First-principles data

formula, space group, system, method, remark, result
Ba2FeTaO6, P4/mmm, -, PET-OMat-S (machine-learned potential), without LO-TO splitting, highest phonon wavenumber at q = 0 (without LO–TO splitting) 690 cm-1
Si5CGe4, Imm2, under biaxial strain of +1.5% in the (001) plane, PBEsol, -, V/N 18.8 Å³/atom